{"formula": "(-111) facet of monoclinic HfO2, bare before replacement of O by 2 F at 1.5 nm⁻²", "case": "recoil ejection of HfF from the surface, whole-group outward normal kick of HfF (shared ligands counted), surface bonds 6 Hf-O + 1 F-Hf, Hf depth 1.93 Å below the highest atom, 1.31 nm² cell at 0 K", "xc": "PBEsol on r2SCAN geometries", "remark": "not checked against measurements", "unrelaxed binding energy of HfF (cost of removal as a neutral unit, all atoms fixed) [eV]": 21.18}